H2 adsorbed on a full inhibitor layer of butanoic acid (bound by nPrCOOH + OH* → C4H7O2* + H2O; 4.5 per nm²) on amorphous Al2O3 surface with an OH density of 7.2 nm⁻² (at a gas pressure of 10 Pa, in a 1.11 nm² simulation cell) was studied in transition-state theory on ωB97M-V//r2SCAN+rVV10 (remark: r2SCAN+rVV10 missed its lab check on layers' densities and losses; one patch of a glass that a learned potential made; the reference surface relaxed to a lower form; the slab has a lower form), where its log10 of the equilibrium site occupancy (fraction of sites) by the intact molecule at 250 °C, neglecting reactions equals -8.3.

Tricarbonyl(trimethylenemethane)ruthenium adsorbed on a full inhibitor layer of butanethiol (bound by BuSH → C4H9S* + H*; 0.7 per nm²) on dried amorphous SiO2, with strained, exposed Si and 1.4 free OH per nm² (1.45 nm² cell, gas at 10 Pa) was studied in transition-state theory on ωB97M-V//r2SCAN+rVV10 (remark: not checked against measurements; one patch of a glass that a learned potential made; the slab has a lower form; with estimated vibrations), where its log10 of the equilibrium site occupancy (fraction of sites) by the intact molecule at 250 °C, neglecting reactions equals -6.9.

Tricarbonyl(trimethylenemethane)ruthenium adsorbed on a full inhibitor layer of pinacolborane (bound by HBpin → HBpin*; 2.2 per nm²), less one molecule per cell, on clean TiN(100) (at a gas pressure of 10 Pa, in a 1.78 nm² simulation cell) was studied in transition-state theory on r2SCAN+rVV10 (remark: not checked against measurements; its electronic state is in doubt; the inhibitors move aside, over an unknown barrier; with estimated vibrations), where its log10 of the equilibrium site occupancy (fraction of sites) by the intact molecule at 250 °C, neglecting reactions equals -3.6.

Within transition-state theory on HSE06-D3(BJ)//r2SCAN+rVV10, Mo(CO)6 adsorbed on (110) face of silicon in which every outermost atom carries one hydrogen atom (at a gas pressure of 10 Pa, in a 1.25 nm² simulation cell) (remark: not checked against measurements) is found to have a log10 of the equilibrium site occupancy (fraction of sites) by the intact molecule at 250 °C, neglecting reactions of -9.3.

Within transition-state theory on rev-vdW-DF2//r2SCAN+rVV10, bis(ethylcyclopentadienyl)ruthenium adsorbed on a full inhibitor layer of aniline (bound by aniline + OH* → C6H6N* + H2O; 4.3 per nm²), less one molecule per cell, on amorphous InGaZnO4 surface with an OH density of 6.9 nm⁻² (at a gas pressure of 10 Pa, in a 1.16 nm² simulation cell) (remark: not checked against measurements; crowded by its periodic images; one patch of a glass that a learned potential made; the slab has a lower form; with estimated vibrations) is found to have a log10 of the equilibrium site occupancy (fraction of sites) by the intact molecule at 250 °C, neglecting reactions of -7.1.

MoOF4 adsorbed on a full inhibitor layer of butanethiol (bound by BuSH → C4H9S* + ½ H2; 6.1 per nm²) on W (110), bare (at a gas pressure of 10 Pa, in a 1.48 nm² simulation cell) was studied in transition-state theory on r2SCAN+rVV10 (remark: not checked against measurements; the adsorbed precursor is ionized, so this holds only at about one per cell; with estimated vibrations), where its log10 of the equilibrium site occupancy (fraction of sites) by the intact molecule at 400 °C, neglecting reactions equals -3.3.

Hydridodimethylaluminium adsorbed on a full inhibitor layer of butanethiol (bound by BuSH → C4H9S* + ½ H2; 6.1 per nm²), less one molecule per cell, on Cu (111), bare (at a gas pressure of 10 Pa, in a 1.48 nm² simulation cell) was studied in transition-state theory on rev-vdW-DF2//r2SCAN+rVV10 (remark: not checked against measurements; with estimated vibrations), where its log10 of the equilibrium site occupancy (fraction of sites) by the intact molecule at 250 °C, neglecting reactions equals -0.3.

Mo(CO)6 adsorbed on a full inhibitor layer of iodoethane (bound by EtI → C2H5* + I*; 2.6 per nm²) on Mo (110), bare (at a gas pressure of 10 Pa, in a 1.54 nm² simulation cell) was studied in transition-state theory on r2SCAN+rVV10 (remark: not checked against measurements; it binds more strongly between the inhibitors; the inhibitors move aside, over an unknown barrier; with estimated vibrations), where its log10 of the equilibrium site occupancy (fraction of sites) by the intact molecule at 250 °C, neglecting reactions equals -10.0.

(1-ethyl-1,4-cyclohexadiene)(ethylbenzene)ruthenium adsorbed on a full inhibitor layer of (dimethylamino)trimethylsilane (bound by SiMe3(NMe2) → SiC5H14N* + ½ H2; 1.9 per nm²) on bare Ru(0001) (1.57 nm² cell, gas at 10 Pa) was studied in transition-state theory on rev-vdW-DF2//r2SCAN+rVV10 (remark: not checked against measurements; with estimated vibrations), where its log10 of the equilibrium site occupancy (fraction of sites) by the intact molecule at 250 °C, neglecting reactions equals -9.7.

Within transition-state theory on HSE06-D3(BJ)//r2SCAN+rVV10, MoO2Cl2 adsorbed on aminated m-HfO2(001) slab carrying bridge-bonded NH2 (3.8 nm⁻²) and bridge-bonded OH (3.8 nm⁻²) (at a gas pressure of 10 Pa, in a 1.06 nm² simulation cell) (remark: not checked against measurements; the slab has a lower form) is found to have a log10 of the equilibrium site occupancy (fraction of sites) by the intact molecule at 250 °C, neglecting reactions of 0.0.

RuO4 adsorbed on β-Si3N4(0001) with Cl and NH coverages of 6.0 and 6.0 nm⁻² (at a gas pressure of 10 Pa, in a 1.50 nm² simulation cell) was studied in transition-state theory on HSE06-D3(BJ)//r2SCAN+rVV10 (remark: not checked against measurements), where its log10 of the equilibrium site occupancy (fraction of sites) by the intact molecule at 250 °C, neglecting reactions equals -8.6.